DFT results

LAK run on PbBF4I [F-43m, No. 216] finished: cell volume per atom = 17.4 Å^3/atom
PBE+U run on Be3CoFe8O16 [P-4m2, No. 115] finished: formation energy = -1.88 eV/atom
DFT (LDA) run on MnCoAgSn [F-43m, No. 216] finished: largest atomic spin magnetic moment = 3.263 Bohr magnetons
GW (G0W0 from PBE) run on InScO3 [P3m1] finished: calculated bandgap energy = 3.33 eV
r2SCAN+rVV10 run on Zr4Hf3N7 [C2/m, No. 12], (001)-plane biaxial strain: +1% finished: density of electronic states g(E) within roughly 0.4 eV on either side of the Fermi level = 0.288 states/eV per atom
GFN1-xTB (tight binding) run on ordered W0.5Mo0.5Se2, atomically thin sheet, under an in-plane biaxial strain of +1% finished: mh* (harmonic average over directions) = 0.948 m₀, energy relative to the unstrained structure = 2.138 meV per atom, mean normal membrane stress (tension positive) = 1.047 N/m
LDA (VWN) run on MoSe2, atomically thin sheet finished: calculated bandgap energy = 1.58 eV
rev-vdW-DF2 run on MoSSe [P3m1] finished: theoretical density = 6.047 g/cc, mean NN distance = 2.468 Å, cell parameter a = 3.224 Å, c-axis lattice parameter = 6.316 Å, mean bond length between the Mo site and its 6 nearest neighbours = 2.494 Å